crystal; case; functional; remark; initial-state ⟨E_B(defect) − E_B(no defect)⟩ for the O 1s level of the same atoms [eV]
amorphous InGaZnO4 of low density (4.75 g/cm³); "10 non-hydroxyl O atoms (those within 4 Å of the defect) at interstitial H (charge +1; as a hydroxyl; nearest metals Zn at 2.5 Å, Ga at 2.6 Å, Zn at 2.6 Å, In at 2.6 Å and In at 2.8 Å)"; r2SCAN meta-GGA; "not checked against measurements; a learned potential made the glass; without the cell's charged background, about 0.2 eV higher per unit of positive charge"; 0.17